DFT results

## gas-phase TS connecting the reactants CH3CH2SH and SiF(OSiH3)3 with the products HF and Si(OSiH3)3(SCH2CH3), singlet path; second reactant: a molecular model of a fluoride; surface modeled: silica
ωB97X-D3(BJ) results
length of the H-S bond being cleaved: 1.45 Å
H-S Mayer bond order (breaking bond): 0.73
length of the Si-F bond being cleaved: 2.14 Å
Si-F Mayer bond order (breaking bond): 0.38
interatomic distance R(H-F) of the incipient bond: 1.39 Å
BO_Mayer(H–F) of the forming bond: 0.21

## reactant complex of the gas-phase reaction CH3CH2SH + Si(OH)3(Si(OH)3) → SiH(OH)3 + Si(OH)3(SCH2CH3), singlet; second reactant: a molecular model of an oxygen vacancy, which is an Si-Si bond; surface modeled: silica
ωB97X-D3(BJ) results
length of the H–S bond that is cleaved in the reaction: 1.34 Å
H-S Mayer bond order (bond broken by the reaction): 0.96
bond length d_Si–Si of the cleaving bond: 2.32 Å
Mayer index for the Si–Si bond that undergoes scission: 0.88
d(H–Si) for the bond formed by the reaction: 3.29 Å
Mayer bond order (MBO) of the H–Si bond created during the reaction: 0.00